BaCu2S2 (I4/mmm) by HSE06 with spin-orbit coupling where it matters, averaged at 300 K, over all directions -> average hole effective mass (HSE06) 1.25 mₑ
Ca3Hg2Se5 (I-4m2) by HSE06 with spin-orbit coupling where it matters, averaged at 300 K, over all directions -> average hole effective mass (HSE06) 1.40 mₑ
MgCdSn2P4 (I-4), carriers: holes by HSE06 with spin-orbit coupling where it matters, averaged at 300 K, over all directions -> average hole effective mass (HSE06) 0.58 mₑ
ordered Hg0.2Zn0.8S (I-4) by HSE06 with spin-orbit coupling where it matters, averaged at 300 K, over all directions -> average hole effective mass (HSE06) 0.87 mₑ
InGa2P3 (Cc) by HSE06 with spin-orbit coupling where it matters, averaged at 300 K, over all directions -> average hole effective mass (HSE06) 0.51 mₑ
chalcopyrite CdSnP2 (I-42d) by HSE06 with spin-orbit coupling where it matters, averaged at 300 K, over all directions -> average hole effective mass (HSE06) 0.44 mₑ
ordered Ga0.2Al0.8Sb (Imm2) by HSE06 with spin-orbit coupling where it matters, averaged at 300 K, over all directions -> average hole effective mass (HSE06) 0.36 mₑ
cubic ZnS by HSE06 with spin-orbit coupling where it matters, averaged at 300 K, over all directions -> average hole effective mass (HSE06) 0.85 mₑ; vs lab value: hole mass 0.59 m_e (zincblende, 300 K)
In2GeSe (I-42d) by HSE06 with spin-orbit coupling where it matters, averaged at 300 K, over all directions -> average hole effective mass (HSE06) 0.73 mₑ
Ga4SnSb2Te (I-42m) by HSE06 with spin-orbit coupling where it matters, averaged at 300 K, over all directions -> average hole effective mass (HSE06) 0.33 mₑ
B3 BeTe by HSE06 with spin-orbit coupling where it matters, averaged at 300 K, over all directions -> average hole effective mass (HSE06) 0.37 mₑ
ordered CdTe0.2S0.8 (I-4m2) by HSE06 with spin-orbit coupling where it matters, averaged at 300 K, over all directions -> average hole effective mass (HSE06) 0.59 mₑ
defect chalcopyrite CdGa2Se4 by HSE06 with spin-orbit coupling where it matters, averaged at 300 K, over all directions -> average hole effective mass (HSE06) 0.82 mₑ
SrCd2P2 (P-3m1) by HSE06 with spin-orbit coupling where it matters, averaged at 300 K, over all directions -> average hole effective mass (HSE06) 0.48 mₑ
MgGa2SnN4 (I-42m) by HSE06 with spin-orbit coupling where it matters, averaged at 300 K, over all directions -> average hole effective mass (HSE06) 1.11 mₑ
Ag2HgSiSe4 (I-42m) by HSE06 with spin-orbit coupling where it matters, averaged at 300 K, over all directions -> average hole effective mass (HSE06) 0.88 mₑ